Compound, Symmetry, System, Functional, Remark, Result
TaMoSi, Pnma, "(100) surface, 13.6 Å film", r²SCAN, -, average nearest-neighbor distance ⟨dNN⟩ 2.505 Å; slab thickness d between the centres of the outermost atoms 12.36 Å; smallest interatomic separation 2.364 Å
CuPt5, "Cmmm, #65", "(010)-oriented surface, 11.6 Å slab", r²SCAN, -, average nearest-neighbor distance ⟨dNN⟩ 2.698 Å; slab thickness d between the centres of the outermost atoms 9.607 Å; smallest interatomic separation 2.682 Å
BiTlLiCs, "R3m, #160", "(11-20)-oriented surface, 9.8 Å slab", HSE, -, average nearest-neighbor distance ⟨dNN⟩ 3.121 Å; slab thickness d between the centres of the outermost atoms 7.841 Å; smallest interatomic separation 2.737 Å
Ti2CoS4, "C2/m, #12", "(010)-oriented surface, 6.6 Å slab", GGA-PBEsol, -, average nearest-neighbor distance ⟨dNN⟩ 2.241 Å; slab thickness d between the centres of the outermost atoms 5.346 Å; smallest interatomic separation 2.120 Å
MoZr2Si6, "C222, #21", "(001)-oriented surface, 20.0 Å slab", r²SCAN, -, average nearest-neighbor distance ⟨dNN⟩ 2.575 Å; slab thickness d between the centres of the outermost atoms 18.07 Å; smallest interatomic separation 2.517 Å
double perovskite NiMnSc2O6, -, "(010)-oriented surface, 8.0 Å slab", HSE, not the ground state, average nearest-neighbor distance ⟨dNN⟩ 1.903 Å; slab thickness d between the centres of the outermost atoms 7.048 Å; smallest interatomic separation 1.766 Å
Tl2Se5, -, "film, in (010) orientation,, thickness ≈ 12 Å, S substituted for the outermost Se", GGA-PBEsol, -, average nearest-neighbor distance ⟨dNN⟩ 2.551 Å; geometric thickness (center to center of the outermost atoms) 11.87 Å; nearest-neighbour distance from a substitution site to the rest of the slab 2.434 Å
Ge2C, I41/amd, "(110) surface, 7.4 Å film", r²SCAN, -, average nearest-neighbor distance ⟨dNN⟩ 1.935 Å; slab thickness d between the centres of the outermost atoms 6.188 Å; smallest interatomic separation 1.837 Å
SnCs2Cl6, "P-3m1, #164", "(10-10)-oriented surface, 12.5 Å slab", HSE, -, average nearest-neighbor distance ⟨dNN⟩ 2.695 Å; slab thickness d between the centres of the outermost atoms 10.32 Å; smallest interatomic separation 2.423 Å
SnNb4C2P, "P-6m2, #187", "(11-20)-oriented surface, 4.9 Å slab", r²SCAN, -, average nearest-neighbor distance ⟨dNN⟩ 2.261 Å; slab thickness d between the centres of the outermost atoms 3.892 Å; smallest interatomic separation 2.072 Å
NiAs-type TiS, -, "(11-20)-oriented surface, 8.0 Å slab", r²SCAN, -, average nearest-neighbor distance ⟨dNN⟩ 2.386 Å; slab thickness d between the centres of the outermost atoms 6.853 Å; smallest interatomic separation 2.297 Å
AuLaN, "P4/nmm, #129", "(100)-oriented surface, 3.6 Å slab", r²SCAN, -, average nearest-neighbor distance ⟨dNN⟩ 2.204 Å; slab thickness d between the centres of the outermost atoms 1.857 Å; smallest interatomic separation 2.178 Å
Ga4V2Hf, "I4/mmm, #139", "(101)-oriented surface, 16.0 Å slab", r²SCAN, -, average nearest-neighbor distance ⟨dNN⟩ 2.544 Å; slab thickness d between the centres of the outermost atoms 14.57 Å; smallest interatomic separation 2.418 Å
ZnS2C2O6F6, "R-3, #148", "nanosheet, thickness of 2 layers", HSE06+D3, -, average nearest-neighbor distance ⟨dNN⟩ 1.426 Å; geometric thickness (center to center of the outermost atoms) 18.23 Å; average spacing between adjacent layers 10.45 Å
FeVTa6, "I4/mmm, #139", "(100)-oriented surface, 8.9 Å slab", r²SCAN, -, average nearest-neighbor distance ⟨dNN⟩ 2.616 Å; slab thickness d between the centres of the outermost atoms 6.625 Å; smallest interatomic separation 2.452 Å
Ag2NaAsO4, "I-42m, #121", "(100)-oriented surface, 9.9 Å slab", HSE, -, average nearest-neighbor distance ⟨dNN⟩ 1.897 Å; slab thickness d between the centres of the outermost atoms 9.097 Å; smallest interatomic separation 1.667 Å
GaZn3Cu, "Cmcm, #63", "(010)-oriented surface, 17.2 Å slab", r²SCAN, -, average nearest-neighbor distance ⟨dNN⟩ 2.513 Å; slab thickness d between the centres of the outermost atoms 15.56 Å; smallest interatomic separation 2.451 Å
PdCo5Fe, "R3m, #160", "(11-20)-oriented surface, 5.1 Å slab", GGA-PBEsol, -, average nearest-neighbor distance ⟨dNN⟩ 2.358 Å; slab thickness d between the centres of the outermost atoms 4.219 Å; smallest interatomic separation 2.300 Å
Sc2Te, -, "film, in (100) orientation,, thickness ≈ 8 Å, Hf substituted for the outermost Sc", GGA-PBEsol, -, average nearest-neighbor distance ⟨dNN⟩ 2.932 Å; geometric thickness (center to center of the outermost atoms) 5.336 Å; nearest-neighbour distance from a substitution site to the rest of the slab 2.922 Å
Ag3NiHf2, "P4mm, #99", "(110)-oriented surface, 9.7 Å slab", GGA-PBEsol, -, average nearest-neighbor distance ⟨dNN⟩ 2.690 Å; slab thickness d between the centres of the outermost atoms 7.362 Å; smallest interatomic separation 2.508 Å
Nb2NiAl3, P63/mmc, "(10-10) surface, 4.4 Å film", r²SCAN, -, average nearest-neighbor distance ⟨dNN⟩ 2.510 Å; slab thickness d between the centres of the outermost atoms 2.976 Å; smallest interatomic separation 2.452 Å
MoCr, -, "(110) film, about 10 Å thick, with Fe for the outermost Cr", GGA-PBEsol, -, average nearest-neighbor distance ⟨dNN⟩ 2.500 Å; geometric thickness (center to center of the outermost atoms) 8.425 Å; nearest-neighbour distance from a substitution site to the rest of the slab 2.421 Å
CoLaO3, "Pnma, #62", "(001)-oriented surface, 5.4 Å slab", r²SCAN, -, average nearest-neighbor distance ⟨dNN⟩ 1.942 Å; slab thickness d between the centres of the outermost atoms 4.696 Å; smallest interatomic separation 1.820 Å
Ca3RhCu, Pmmn, "(001) surface, 19.4 Å film", r²SCAN, -, average nearest-neighbor distance ⟨dNN⟩ 2.758 Å; slab thickness d between the centres of the outermost atoms 18.36 Å; smallest interatomic separation 2.442 Å
ZnMo2Ti3, -, "film, in (101) orientation,, thickness ≈ 9 Å, indexed as {310} in the underlying cubic cell, Zr substituted for the outermost Ti", GGA-PBEsol, -, average nearest-neighbor distance ⟨dNN⟩ 2.613 Å; geometric thickness (center to center of the outermost atoms) 8.021 Å; nearest-neighbour distance from a substitution site to the rest of the slab 2.614 Å
ordered In0.75Ga0.25P0.25Sb0.75, "R3m, #160", "(11-20)-oriented surface, 11.1 Å slab", r²SCAN, -, average nearest-neighbor distance ⟨dNN⟩ 2.654 Å; slab thickness d between the centres of the outermost atoms 9.892 Å; smallest interatomic separation 2.514 Å
MgPrGa, P-62m, "(10-10) surface, 6.4 Å film", GGA-PBEsol, -, average nearest-neighbor distance ⟨dNN⟩ 2.851 Å; slab thickness d between the centres of the outermost atoms 5.103 Å; smallest interatomic separation 2.745 Å
Ir3FeRu, -, "film, in (001) orientation,, thickness ≈ 10 Å, indices referred to the ordered cell, Pt substituted for the outermost Ir", GGA-PBEsol, -, average nearest-neighbor distance ⟨dNN⟩ 2.573 Å; geometric thickness (center to center of the outermost atoms) 8.193 Å; nearest-neighbour distance from a substitution site to the rest of the slab 2.617 Å
foordite Nb2SnO6, -, "(001)-oriented surface, 11.1 Å slab", HSE, -, average nearest-neighbor distance ⟨dNN⟩ 1.874 Å; slab thickness d between the centres of the outermost atoms 10.71 Å; smallest interatomic separation 1.696 Å
TiPtCuAl, F-43m, "(110) surface, 8.6 Å film", r²SCAN, -, average nearest-neighbor distance ⟨dNN⟩ 2.566 Å; slab thickness d between the centres of the outermost atoms 6.594 Å; smallest interatomic separation 2.517 Å
BiBaLi, "P4/nmm, #129", "(100)-oriented surface, 14.9 Å slab", GGA-PBEsol, -, average nearest-neighbor distance ⟨dNN⟩ 3.015 Å; slab thickness d between the centres of the outermost atoms 14.57 Å; smallest interatomic separation 2.708 Å
ZnAg6Au5, "Immm, #71", "(001)-oriented surface, 12.0 Å slab", r²SCAN, -, average nearest-neighbor distance ⟨dNN⟩ 2.810 Å; slab thickness d between the centres of the outermost atoms 10.16 Å; smallest interatomic separation 2.695 Å